DFT results

Task: estimate the r²SCAN result for the O-site Cl dopant in amorphous InGaZnO (In/Ga/Zn = 1/1/2) (O site with d(O–Zn) = 1.98, 2.13 Å and d(O–In) = 2.11, 2.21 Å in the defect-free cell, εF at CBM, μ = ½E(Cl2) and ½E(O2)) (remark: a learned potential made the glass; not checked against measurements; one site in one model; includes a lasting rearrangement of the glass).
Answer: energy required to form the defect in charge state +1 1.45 eV

Q: What does rev-vdW-DF2 give for SiF2I/Ti5Si3(0001) with mixed Si/Ti termination (remark: this method missed its lab check; the program warned about an electronic state; some starts fell apart, so it may be short-lived)?
A: The formation energy referenced to gas-phase HF, SiH4, HI and H2 is -5.37 eV.

Q: What does HISS give for interstitial oxygen close to the interface between HfO2 and GaN(0001) (0.3 Å into the GaN from interface 1, the Ga face, (0001), of GaN against HfO2, bonded to 1 Ga + 1 N at charge 0, bonded to 1 Ga + 2 Hf at charge -2, Fermi level at the VBM of GaN, against O2 molecules) (remark: one site in one model; not checked against measurements)?
A: The formation energy of the 0 charge state is 0.36 eV.

Task: estimate the r2SCAN+rVV10//rev-vdW-DF2 result for CCHNH/CoSi2(110) with mixed Co/Si termination (remark: the same calculation in rev-vdW-DF2 missed its lab check).
Answer: formation energy E_f with respect to gaseous CH4, NH3 and H2 2.68 eV

Q: What does r²SCAN give for interstitial H near the interface of amorphous Al2O3 on ZnO(11-20) (1.8 Å into the amorphous Al2O3 from interface 1, bonded to 1 O at charge +1, bonded to 1 Al at charge -1, Fermi level at the VBM of ZnO, against H2 molecules) (remark: one site in one model; not converged with the cell's size; not checked against measurements)?
A: The formation energy of the +1 charge state is -2.14 eV.

Task: estimate the RPBE//rev-vdW-DF2 result for IrF adsorbed on Si-terminated IrSi(011) (b < a < c) precovered with 10.2 F nm⁻² (lateral cell area: 1.57 nm²) (remark: the same calculation in rev-vdW-DF2 missed its lab check on clean surfaces; the surface itself rearranges; the layer rearranges into a lower form than its reference; the search may have missed a lower arrangement of the layer; may include a further rebuilding of the surface).
Answer: formation energy referenced to solid Ir and gas-phase HF and H2 2.59 eV and shift in adsorption energy vs. the clean surface (positive if weaker) 1.95 eV

Task: estimate the HISS result for the O-site F dopant in amorphous InGaZnO (In/Ga/Zn = 3/2/1) (nearest neighbors of the original O atom: Ga (1.87 Å), Zn (2.04 Å), Zn (2.09 Å), In (2.10 Å), EF = EC, vs. ½F2 and ½O2) (remark: a learned potential made the glass; not checked against measurements; one site in one model; includes a lasting rearrangement of the glass).
Answer: energy required to form the defect in charge state +1 -0.41 eV

Q: What does HISS give for interstitial H near the interfaces of the ZrO2/SiO2 stack on Si(001) (1.3 Å into the amorphous SiO2 from interface 1, the upper (001) face of Si against SiO2, bonded to 1 O at charge +1, bonded to 1 Si at charge -1, Fermi level at the VBM of Si, against H2 molecules) (remark: one site in one model; not checked against measurements)?
A: The formation energy of the +1 charge state is 0.53 eV.